DFT results

According to LAK on r2SCAN geometries, an In atom (bonded to 6 O; 2.82 Å from the defect) at interstitial H (charge -1; as a hydroxyl; nearest metals Zn at 2.1 Å, Zn at 2.4 Å, In at 2.7 Å, In at 2.8 Å and In at 2.9 Å) in amorphous indium zinc oxide with an atomic In:Zn ratio of 2:1 (remark: such values missed their lab check, which had only other elements; a learned potential made the glass; it may ionize in a larger cell; metals trap two of the electrons, and in HSE06 such forms are almost never as stable as charge +1; the sign means little, as η is near 1) has a ¹¹⁵In quadrupole coupling C_Q (eQV_zz/h) of -185 MHz.
According to LAK on r2SCAN geometries, an In atom (bonded to 5 O; 3.90 Å from the defect) at an O vacancy holding one H (charge -1; as H on metal; the missing O was bonded to 2 In and 1 Ga; nearest metals Ga at 1.9 Å, In at 2.3 Å, In at 2.3 Å, In at 3.3 Å and In at 3.5 Å) in amorphous oxide with a metal composition of In:Ga:Zn = 3:2:1 (remark: such values missed their lab check, which had only other elements; a learned potential made the glass; it may ionize in a larger cell; metals trap two of the electrons, and in HSE06 such forms are almost never as stable as charge +1) has a ¹¹⁵In quadrupole coupling C_Q (eQV_zz/h) of 215 MHz.